First-principles data

Crystal & Space group & Theory & States at the Fermi level per eV per atom of its element (Hf 5d) & States at the Fermi level per eV per atom of its element (N 2p) \\
\hline
hexagonal HfN (hafnium mononitride) & P63/mmc & r2SCAN meta-GGA & 0.15 & 0.035 \\